{"compound": "Hf3NbC2N2", "space_group": "No. 99", "method": "MACE-MPA-0 (machine-learned potential)", "incompressibility [GPa]": 272}
{"compound": "HfWSi", "space_group": "No. 62", "method": "r2SCAN", "incompressibility [GPa]": 213}
{"compound": "V4GaSiN2", "space_group": "No. 187", "method": "PBEsol", "incompressibility [GPa]": 203}
{"compound": "LiGaSn", "space_group": "No. 69", "method": "PET-OMat-S (machine-learned potential)", "incompressibility [GPa]": 34}